First-principles data

We ran transition-state theory on optB88-vdW//r2SCAN+rVV10 on tetraisopropoxohafnium adsorbed on pristine Co(0001) (in-plane cell area 1.47 nm², pressure of the gas 10 Pa) (remark: not checked against measurements) and found that its log10(equilibrium coverage) of the molecularly adsorbed species at 250 °C, as a fraction of sites and with reactions neglected is 0.0. When the reaction O-H* + Hf(NMe2)4 → O-Hf(NMe2)3* + HNMe2 (Hf(NMe2)4 = tetrakis(dimethylamido)hafnium) at a full inhibitor layer of (3-aminopropyl)triethoxysilane (bound by APTES + H* → SiC7H18NO2* + C2H6O; 1.7 per nm²), less one molecule per cell, on amorphous HfO₂ film surface with an areal OH density of 6.7/nm² (in-plane cell area 1.19 nm², pressure of the gas 10 Pa) is calculated with transition-state theory on optB88-vdW//r2SCAN+rVV10 (remark: not checked against measurements; one patch of a glass that a learned potential made; the reference layer relaxed to a lower form; with estimated vibrations), the base-10 logarithm of the per-site net rate in s⁻¹ at 150 °C, assuming no competing reactions is 4.1, the base-10 logarithm of the per-site net rate in s⁻¹ at 250 °C, assuming no competing reactions is 4.1 and the base-10 logarithm of the per-site net rate in s⁻¹ at 350 °C, assuming no competing reactions is 4.0. We ran r2SCAN+rVV10 on an inhibitor layer of aniline (bound by aniline → C6H6N* + ½ H2) on O-precovered W(110) (θ = 0.5 ML, threefold hollows, 2×1 structure) (1.70 nm² supercell, coverage of 0.6 molecules/nm²) and found that its mean nitrogen-tungsten bond length to the surface is 2.18 angstrom, its mean Q_Bader of a molecule's largest adsorbed fragment is -0.39 e and its Δμ per cell vs. the uninhibited surface (positive for positive end outward) is 0.58 e Å. When the reaction [C5H4N]* + HfCl4 → Cl* + [C5H4N]HfCl3* at a full inhibitor layer of pyridine (bound by pyridine → C5H4N* + ½ H2; 5.2 per nm²) on distorted bare cubic TaN(100) surface (slab cell with a surface area of 1.54 nm²) is calculated with r2SCAN+rVV10 (remark: not checked against measurements; from a constrained structure, not a true saddle; its electronic state is in doubt; the ideal slab's distortion is peculiar to this cell; the reference layer relaxed to a lower form), the Ea from the adsorbed state is 3.89 eV. We ran transition-state theory on rev-vdW-DF2//r2SCAN+rVV10 on the reaction C3H9Si* + H2O → C3H10OSi + H* at a full inhibitor layer of (dimethylamino)trimethylsilane (bound by SiMe3(NMe2) + H* → SiC3H9* + C2H7N; 2.8 per nm²) on wz-CoO(0001) with 5.7 bridging OH nm⁻², as a model of the native oxide on cobalt (in-plane cell area 1.40 nm², pressure of the gas 10 Pa) (remark: r2SCAN+rVV10 missed its lab check on layers' densities and losses; a higher saddle may lie on the way; a lower path may exist; includes a rearrangement of the surface; the saddle covers only part of the step; this method nearly closes the oxide's gap; with estimated vibrations) and found that its base-10 logarithm of the per-site net rate in s⁻¹ at 150 °C, assuming no competing reactions is -9.7, its base-10 logarithm of the per-site net rate in s⁻¹ at 250 °C, assuming no competing reactions is -7.8, its base-10 logarithm of the per-site net rate in s⁻¹ at 350 °C, assuming no competing reactions is -6.5 and its base-10 logarithm of the per-site net rate in s⁻¹ at 450 °C, assuming no competing reactions is -5.6. We ran transition-state theory on optB88-vdW//r2SCAN+rVV10 on MoCl5 adsorbed on a full inhibitor layer of octylphosphonic acid (bound by OctPO3H2 → PC8H18O3* + ½ H2; 5.9 per nm²), less one molecule per cell, on bare Mo(110) (1.54 nm² cell) (remark: not checked against measurements; each molecule is taken to wait as the bound ion; the adsorbed precursor is ionized, so this holds only at about one per cell; the reference layer relaxed to a lower form; with estimated vibrations) and found that its molecular desorption activation energy from the local Arrhenius slope at 400 °C is 1.51 eV, its lg(k_des/s⁻¹), molecular desorption, T = 250 °C is 2.3, its lg(k_des/s⁻¹), molecular desorption, T = 400 °C is 5.6 and its lg(k_des/s⁻¹), molecular desorption, T = 550 °C is 7.6. When the reaction MoCl5 → MoCl4* + Cl* at a full inhibitor layer of acetylacetone (enol) (bound by Hacac + OH* → C5H7O2* + H2O; 2.5 per nm²), less one molecule per cell, on amorphous RuO₂ film on Ru(0001) bearing 3.8 OH/nm² (model of the native oxide on Ru) (in-plane cell area 1.57 nm², pressure of the gas 10 Pa) is calculated with transition-state theory on rev-vdW-DF2//r2SCAN+rVV10 (remark: not checked against measurements; a structure isn't fully relaxed; its electronic state is in doubt; one patch of a glass that a learned potential made; the product can fall back, so it assumes a further step that takes 1 s; with estimated vibrations), the base-10 logarithm of the per-site net rate in s⁻¹ at 250 °C, assuming no competing reactions is 1.2, the base-10 logarithm of the per-site net rate in s⁻¹ at 400 °C, assuming no competing reactions is 0.9 and the base-10 logarithm of the per-site net rate in s⁻¹ at 550 °C, assuming no competing reactions is -1.5. When the reaction MoO2Br* + H2 → MoHO2* + HBr on hydroxylated monoclinic ZrO2(-111), with 4.5 bridging OH per nm², carrying the product of O-H* + MoO2Br2 → O-MoO2Br* + HBr (1.33 nm² cell) is calculated with rev-vdW-DF2//r2SCAN+rVV10 (remark: not checked against measurements; the adsorbed and transition states count from slightly different forms of the surface; the reference surface relaxed to a lower form), the Ea from the adsorbed state is 1.67 eV. We ran r2SCAN+rVV10 on the reaction MoF6 → MoF5* + F* (opening one of the surface's Si-N bonds) on Si-H/NH-terminated β-Si₃N₄(0001) (6.0 and 6.0 nm⁻², respectively) (slab cell with a surface area of 1.50 nm²) (remark: this method missed its lab check on barriers; the path was followed in a higher electronic state) and found that its transition-state energy relative to the separated reactants is 1.37 eV. We ran transition-state theory on rev-vdW-DF2//r2SCAN+rVV10 on the reaction [C2H3O2]* + RuCpEt(CO)2 → [C2H3O2]Ru(C5H5)Et(CO)* + CO (RuCpEt(CO)2 = dicarbonyl(cyclopentadienyl)(ethyl)ruthenium) at a full inhibitor layer of acetic acid (bound by AcOH + OH* → C2H3O2* + H2O; 3.4 per nm²), less one molecule per cell, on amorphous SiO₂ film surface with an areal OH density of 4.1/nm² (in-plane cell area 1.45 nm², pressure of the gas 10 Pa) (remark: not checked against measurements; an unconfirmed saddle; one patch of a glass that a learned potential made; the slab has a lower form; with estimated vibrations) and found that its base-10 logarithm of the unimolecular rate constant from the adsorbed state in s⁻¹ at 250 °C is -9.8. When (cyclopentadienyl)tris(dimethylamido)hafnium adsorbed on a full inhibitor layer of (dimethylamino)dimethyl(octyl)silane (bound by SiMe2(nOct)(NMe2) → SiC12H28N* + ½ H2; 1.3 per nm²) on pristine Cu(111) (in-plane cell area 1.48 nm², pressure of the gas 10 Pa) is calculated with transition-state theory on optB88-vdW//r2SCAN+rVV10 (remark: not checked against measurements; with estimated vibrations), the log10(equilibrium coverage) of the molecularly adsorbed species at 250 °C, as a fraction of sites and with reactions neglected is -6.5. When the reaction Hf(NMe2)4 → C8H23HfN4* + H* (by C-H scission, on the surface's metal atoms; Hf(NMe2)4 = tetrakis(dimethylamido)hafnium) on bare tetragonal W₂N(001) (β-Mo₂N structure type) (slab cell with a surface area of 1.46 nm²) is calculated with optB88-vdW//r2SCAN+rVV10 (remark: not checked against measurements; its electronic state is in doubt; the slab has a lower form), the energy change from isolated reactants to adsorbed products, surface annealed is -4.89 eV.